Calculated properties

| crystal | symmetry | system | theory | remark | ¹⁴N quadrupole coupling constant e²qQ/h [MHz] | site spin magnetisation (Voronoi-cell integration) [electrons] |
|---|---|---|---|---|---|---|
| h-boron nitride | P6<sub>3</sub>/mmc, No. 194 | O substituting for N neighboring a B antisite on the N site, at the measured lattice, charge 0, spin 1/2, about C1 symmetry, nucleus: N with 3 B at 1.44 to 1.45 Å, 3.27 Å from the atom with the most spin, the lower in isotropic coupling's size of 2 such | r2SCAN on HSE06 geometries | - | -0.06 | 0.017 |
| wurtzite GaN | P63mc | As on N's site next to interstitial H, charge 0, spin 1/2, about Cs symmetry, nucleus: N with 4 Ga at 1.93 to 1.95 Å, 4.75 Å from the atom with the most spin, mean of 2 alike | r2SCAN on HSE06 geometries | this charge is never the stable one | -0.38 | 0.011 |
| β-trisilicon tetranitride | - | Sc substituting for Si, charge 0, spin 1/2, about Cs symmetry, nucleus: N with 3 Si at 1.71 to 1.74 Å, 2.74 Å from the atom with the most spin, mean of 2 alike | r2SCAN on HSE06 geometries | - | -2.17 | 0.024 |
| disilicon dinitride oxide | Cmc2<sub>1</sub>, No. 36 | N antisite on the O site neighboring a N antisite on the O site, charge +1, spin 1/2, about Cs symmetry, nucleus: N with 1 N at 1.37 Å and 2 Si at 1.84 Å, part of the defect and with the most spin | r2SCAN on HSE06 geometries | - | 3.74 | 0.493 |
| magnesium monoxide | Fm-3m, No. 225 | N substituting for O neighboring N substituting for O, charge +1, spin 1/2, about D2h symmetry, nucleus: N with 1 N at 1.47 Å and 4 Mg at 1.97 to 2.25 Å, part of the defect and with the most spin, mean of 2 alike | r2SCAN on HSE06 geometries | this charge is never the stable one | -5.70 | 0.423 |
| wurtzite aluminium nitride | P6<sub>3</sub>mc, No. 186 | Ti substituting for Al neighboring Hf substituting for Al, charge +1, spin 1/2, about Cs symmetry, nucleus: N with 3 Al at 1.88 to 1.93 Å, 1 Ti at 2.04 Å and 1 Hf at 2.90 Å, 2.04 Å from the atom with the most spin | r2SCAN on HSE06 geometries | - | -0.62 | 0.044 |